Simulation summary

When SrIn5 (F-43m) is calculated with r2SCAN-L, the electronic density of states near the Fermi level (within about 0.4 eV) is 0.557 states/eV per atom. We ran DFT-HSE06 on a neutral Si-on-W antisite (15-fold site) in W9NiSi6 (C2) (32-atom cell) and found that its electronic density of states near the Fermi level (within about 0.4 eV) is 0.348 states/eV per atom. We ran DFT-r2SCAN on neutral antisite Pd on the Ge sublattice in hexagonal PdHfGe (#186) (36-atom host supercell) and found that its electronic density of states near the Fermi level (within about 0.4 eV) is 0.310 states/eV per atom. When a neutral Hf vacancy in Hf3Ta2Ga3 (P-31m) (48-atom cell) is calculated with HISS, the electronic density of states near the Fermi level (within about 0.4 eV) is 0.432 states/eV per atom. We ran DFT-r2SCAN on tetragonal ZnPdSrGe2 (#119) and found that its electronic density of states near the Fermi level (within about 0.4 eV) is 0.317 states/eV per atom. When rhombohedral CuCo7 (#166) is calculated with r2SCAN+rVV10, the electronic density of states near the Fermi level (within about 0.4 eV) is 0.727 states/eV per atom, the spin polarization P close to the Fermi level is -64.50 % and the highest spin magnetic moment among all atomic sites is 1.933 μ_B. We ran DFT-r2SCAN on IrNi5 (C2/m) and found that its electronic density of states near the Fermi level (within about 0.4 eV) is 1.108 states/eV per atom, its spin polarization P close to the Fermi level is -61.02 % and its highest spin magnetic moment among all atomic sites is 0.878 μ_B. When a neutral O-site vacancy (site 2 of 3) in tetragonal Ti2LaBa2O7 (#139) (24-atom host supercell) is calculated with MVS, the electronic density of states near the Fermi level (within about 0.4 eV) is 0.315 states/eV per atom. We ran MS-B86bl on orthorhombic Al6Fe (#63) and found that its electronic density of states near the Fermi level (within about 0.4 eV) is 0.326 states/eV per atom. We ran DFT-HSE06 on tetragonal Ru2VMg (#123) and found that its electronic density of states near the Fermi level (within about 0.4 eV) is 0.516 states/eV per atom. We ran AM05 on trigonal FeMn4Ge3 (#162) and found that its electronic density of states near the Fermi level (within about 0.4 eV) is 0.687 states/eV per atom, its spin polarization P close to the Fermi level is -37.27 % and its highest spin magnetic moment among all atomic sites is 3.086 μ_B. We ran DFT-PBEsol on trigonal NiScMg (#157) and found that its electronic density of states near the Fermi level (within about 0.4 eV) is 0.833 states/eV per atom.